Computed values

HSE06 gives Hg substituting for Al in MgZrRhAl in F-43m (1 in 8) (remark: doubtful: it includes the strain energy of another functional's geometry) a substitution energy of 1.49 eV.
r2SCAN+D3(BJ)+SOC predicts that Mo substituting for Ti (11-fold site) in Ti2As in P31m (1 in 18) (remark: doubtful: it includes the strain energy of another functional's geometry) has a substitution energy of 1.47 eV.
mBEEF gives Si substituting for Ga in LaAuGa2 in R-3m (1 in 16) (remark: doubtful: it includes the strain energy of another functional's geometry) a substitution energy of 0.29 eV.
r2SCAN predicts that a Bi_Sn center in Sn2Na3F6Cl in No. 167 (substituted fraction x = 1/4) has a substitution energy of 1.77 eV.
SCAN+rVV10 predicts that a Cl_O center in Bi3Se3O in No. 176 (substituted fraction x = 1/4) (remark: doubtful: it includes the strain energy of another functional's geometry) has a substitution energy of 1.11 eV.
HSE06 predicts that a Se_Sb center (site 3 of 5) in Ga4In2AsSb5 in No. 156 (substituted fraction x = 1/15) (remark: doubtful: it includes the strain energy of another functional's geometry) has a substitution energy of -0.24 eV.
PET-OMat-S (machine-learned potential) predicts that an Au_Cu center (site 5 of 5) in Cu7Ag in No. 10 (substituted fraction x = 1/28) has a substitution energy of -0.17 eV.
PET-OMAD-S (machine-learned potential) predicts that an I_Se center (site 2 of 3) in WTaSSe3 in No. 164 (substituted fraction x = 1/18) (remark: doubtful: it includes the strain energy of another functional's geometry) has a substitution energy of 0.37 eV.